First-principles data

compound  symmetry  method  mass per unit volume [g/cm3]  atomisation energy per atom [eV/atom]  DOS at the Fermi level [per eV per atom]
orthorhombic Ni<sub>6</sub>MnV  Cmmm, no. 65  r2SCAN+rVV10  8.73  4.89  0.829